* low-density a-InGaZnO4 model with ρ = 5.24 g·cm⁻³, Zn atom (bonded to 4 O; 2.49 Å from the defect) at interstitial H (charge -1; as a hydroxyl; nearest metals Zn at 2.5 Å, Ga at 2.7 Å, In at 2.9 Å, Ga at 3.3 Å and Ga at 3.6 Å): HSE06 on r2SCAN geometries (remark: such values missed their lab check; a learned potential made the glass; metals trap two of the electrons, and in HSE06 such forms are almost never as stable as charge +1; includes a lasting rearrangement of the glass) electric quadrupole interaction constant C_Q(⁶⁷Zn) 24.4 MHz